1. orthorhombic Ca₂Ga(CN₂)₂N (space group Pmmn, No. 59): r²SCAN volumetric mass density 3.05 g cm⁻³, decomposition energy ΔEd (compound minus competing phases) 210 meV per atom, cohesion energy 5.36 eV/atom
2. rhombohedral Nb₃As₄ (space group R-3m, No. 166): r2SCAN+rVV10 volumetric mass density 7.37 g cm⁻³, decomposition energy ΔEd (compound minus competing phases) 169 meV per atom, cohesion energy 5.22 eV/atom, electronic density of states at the Fermi level N(EF) 0.51 per eV per atom